crystal; symmetry; system; functional; remark; result
BaMg2Cu2; I4/mmm; +0.75% uniaxial strain along [001]; r2SCAN+SOC; -; "D(E) averaged from about 0.2 eV below to about 0.2 eV above E_F 0.536 states/eV per atom; ΔE vs. the undeformed cell 0.119 meV/atom; axial stress under uniaxial loading (tensile positive) 0.270 GPa"
TaWS3Te; P3m1; +1% [1-100] uniaxial strain; rVV10; -; "D(E) averaged from about 0.2 eV below to about 0.2 eV above E_F 0.476 states/eV per atom; ΔE vs. the undeformed cell 1.099 meV/atom; axial stress under uniaxial loading (tensile positive) 1.628 GPa"
Cs2RbAsF6; Fm-3m; +0.8% [110] uniaxial strain; PBEsol; without LO-TO splitting; ω_max(Γ) 473 cm-1
GaAl2As3; C222; same cell size and shape as GaAl2P3; DSH; -; computed E_gap 2.0 eV